Computed values

crystal & symmetry & method & remark & result \\
\hline
Tl$_{2}$ZrSnS$_{4}$ & C2/c & r2SCAN & - & electron band mass 0.35 m0 \\
Ti$_{4}$CNH$_{2}$ & R-3m & r2SCAN & - & formation energy -1.00 eV/atom \\
Li$_{2}$TlLuO$_{4}$ & P2$_{1}$/m & r2SCAN & without LO-TO splitting & highest phonon wavenumber at q = 0 (without LO–TO splitting) 652 cm^-1 \\
Ca2SnAsBr5 & P3m1 & r2SCAN+rVV10 & - & calculated band gap 1.54 eV \\
LiZn$_{2}$ScO$_{4}$ & R-3m & HSE06 & - & volume per atom 11.1 Å³/atom \\
YTl$_{6}$H & P4/nmm & r2SCAN+rVV10 & - & formation energy -0.18 eV/atom \\
NaCaAl$_{4}$ & F-43m & r2SCAN & - & bandwidth of hyperbolic dispersion 0.00 eV; CIELAB chroma 9; CIE L* 82; CIE a* 8; CIELAB b* 4; plasma energy (minimum over polarisation directions) 6.48 eV \\
RbLuF$_{4}$ & P4/mbm & r2SCAN & - & density 4.91 g/cm³; cohesion energy 5.29 eV/atom \\